[r2SCAN+rVV10] C7H8MnN4O3 in P-1: n(Mn 3d) per atom summed over filled states = 5.2, occupied Mn 3d band centre relative to the VBM = -2.29 eV, n(C 2p) per atom summed over filled states = 2.6, occupied C 2p band centre relative to the VBM = -5.84 eV, n(O 2p) per atom summed over filled states = 4.8, occupied O 2p band centre relative to the VBM = -5.45 eV
[r2SCAN] Tl₂KRbO₂ in Cm, monoclinic: effective mass of holes at an angle of 11° to [101] = 1.1 m0, effective mass of holes in the b direction = 2.4 m0, effective hole mass along a direction tilted 22° from the c axis = 3.3 m0
[r2SCAN+U] ε-iron oxyhydroxide in Pmn2₁, orthorhombic: average Bader charge of Fe = 1.93 e, average Bader charge of O = -1.28 e, average Bader charge of H = 0.62 e
[HSE06] SrFeOS in P21/m: computed smallest valence-to-conduction band separation at the same k-point = 2.86 eV
[r2SCAN] Ti3TaGe2C2 in P3m1: unscreened Drude plasma energy = 4.79 eV, smallest principal Drude plasma energy ħω_p = 3.53 eV, lowest plasmon energy ħω_pl = 20.75 eV, opaque-surface solar absorptance α_sol = 45 %, fraction of daylight transmitted by a 10-nm-thick film = 28 %, width of the hyperbolic region = 0.00 eV
[r2SCAN+U] fluorite-type cobalt(II) fluoride: total magnetic moment per atom = 0.0 μB per atom
[r2SCAN+rVV10] VNp₃K₄Te₈ in R-3m, rhombohedral: magnitude of ms(Np) with SOC = 3.51 μB, magnitude of ms(V) with SOC = 2.65 μB
[r2SCAN] PZT 50/50 (Pb₂ZrTiO₆) in P4mm, tetragonal: average Bader charge of Pb = 1.41 e, average Bader charge of Zr = 2.64 e, average Bader charge of Ti = 2.30 e, average Bader charge of O = -1.29 e
[r2SCAN] Tl₃Ba₄Li in R-3m, rhombohedral: product of resistivity and electron mean free path along the least favourable axis = 106 ×10⁻¹⁶ Ω m²
[r2SCAN] Zn₁₁MgCa in C2/m, monoclinic: Re(ε) at 633 nm = -25, imaginary part of the dielectric constant at a wavelength of 633 nm = 32
[r2SCAN] Au₃Y₂La in P4/mmm, tetragonal: average Bader charge of La = 1.42 e, average Bader charge of Y = 1.74 e, average Bader charge of Au = -1.64 e
[r2SCAN+rVV10] PuCaTlBr₆ in P-31c, trigonal: shortest Ca–Br distance = 2.88 Å, shortest Pu–Br distance = 2.88 Å, shortest Tl–Br distance = 3.27 Å